At the optB86b-vdW level, 6L WS2 (AbA/BcB/CaC/AbA/BcB/AbA) (sites lettered from the bottom, anions in capitals) (remark: not checked against measurements; this method probably binds layers somewhat too strongly) shows an areal binding energy per interlayer interface of 25.14 meV/Å^2. According to TASK on r2SCAN geometries, GaAs (F-43m) with Zr on 1.56% of the Ga sites (3.4×10²⁰ cm⁻³) (periodic array of neutral dopants, at the undoped r2SCAN lattice, no spin-orbit coupling) (remark: not checked against measurements) has a Zr character of the CBM of 0.0 % and a CBM exchange splitting ΔEex (minority − majority) of 0.005 eV. At the r2SCAN meta-GGA level, a free-standing [0001] NW (diameter 1.19 nm) of Ni-Al compound Ni2Al3 (P-3m1, no. 164) (40 atoms per repeat, as Al24Ni16) shows an average bond length change upon relaxation from the ideal cut of -0.9 % and a maximum internuclear distance across the wire of 11.3 Å. At the r2SCAN on r2SCAN+rVV10 geometries level, a C atom (bonded to 3 H and O; one of 3 alike) of intact adsorbed SiPh(OMe)3 on bare Cu(111) surface (coverage 0.67 per nm²) shows an initial-state Bader charge of C (no core hole) of 0.41 e, an atoms-in-molecules (AIM) charge on C with the core vacancy present and its charge counted of -0.63 e, an increase in the adsorbate's Bader electron population with the core hole (an overestimate of the charge transfer) of 0.43 and a range (max − min) of C 1s shifts over like atoms in the initial-state approximation of 0.27 eV. At the rev-vdW-DF2 level, subsurface interstitial N under the Ti(0001) surface (1.9 N atoms/nm², most stable site up to 2.15 Å deep) (remark: magnetic, but relaxed without spin) shows a height h of N above the top atoms of the bare surface of -1.00 Å, a N–Ti nearest-neighbour distance of 2.03 Å and an atoms-in-molecules (AIM) charge of nitrogen of -1.88 e. According to HSE06 on r2SCAN+rVV10 geometries, Pb-substituted Ruddlesden-Popper Sr4Ti3O10 (1 Pb on Sr sites per 2 f.u.) (stress-free, space group P1) (remark: not checked against measurements) has a calculated band-gap energy of 2.58 eV. According to HSE06 hybrid DFT, a C vacancy near the SiO2 interface on both polar faces of 4H-SiC (model 3) (3.8 Å into the 4H-SiC from interface 1, the Si face, (0001), of 4H-SiC against SiO2, at a site bonded to 4 Si) (remark: one site in one model; this method missed its lab check) has an isotropic part of the 29Si hyperfine tensor at the atom with the largest spin, charge state -1 of -309.1 MHz. According to PBEsol at r2SCAN's lattice, the vacancy-silicon pair (V_Sb–Si_Sb) in cubic gallium antimonide (charge 0, C1 symmetry, local vibrational mode: the highest of 3) has a harmonic wavenumber for a supercell of 64 lattice sites with single-k-point sampling of 366 cm^-1. At the r2SCAN meta-GGA level, In-doped Si3Ge (P-4m2, 0.521% of Si sites substituted, 1.9×10²⁰ cm⁻³) (ordered alloy, periodic array of neutral dopants, site beside 2 Si and 2 Ge, at the undoped r2SCAN lattice, site symmetry mm2) (remark: the same calculation in HSE06 missed its lab check; another form is close in energy, and other methods may prefer it) shows a relative SOC shift of the hole optical mass in the pristine crystal under equivalent rigid-band hole doping of 13 %. According to HSE06 hybrid DFT, Ir on Si's site in 4H-SiC (P63mc) (4H polytype, charge 0, spin 1/2, on the hexagonal site of Si, about Cs symmetry, nucleus: C with 4 Si at 1.88 to 1.89 Å, 4.76 Å from the atom with the most spin, mean of 2 alike) has an isotropic ¹³C hyperfine coupling constant of 18.4 MHz, a ¹³C anisotropic hyperfine parameter b (A∥ = a + 2b) of 1.60 MHz, an integrated spin magnetization in the atom's Voronoi volume of 0.018 electrons, a s-projected spin magnetization within the atom's PAW sphere of 0.003 electrons and a p-orbital spin population in the atom's PAW sphere of 0.009 electrons. According to ωB97M-V/C-PCM//B3LYP-D4, the Si-C bond of Si(OH)3-CH2F cleaved by water in aqueous solution (a cluster model of an as-made or plasma-treated low-k film) (3 further explicit waters, in pure water, associative path) (remark: this method missed its lab check; in ωB97M-V/SMD it lies below a neighboring minimum, so is no barrier from that side) has a relative Gibbs free energy of TS1 (Si-O bond forming and 2 H transfers, 25 °C, separated reactants set to zero) of 92.0 kJ/mol. At the transition-state theory with Eckart tunneling on ωB97M-V//ωB97X-D3(BJ) level, the gas-phase protolysis WH2Cp2 + CH3C(O)OH → WH2(CH3C(O)O)Cp + CpH (remark: this method missed its lab check on rates) shows a log10(k∞/k_coll) at 100 °C of -26.3, a log10(k∞/k_coll) at 200 °C of -21.9, a log10(k∞/k_coll) at 300 °C of -19.1 and a log10(k∞/k_coll) at 400 °C of -17.1.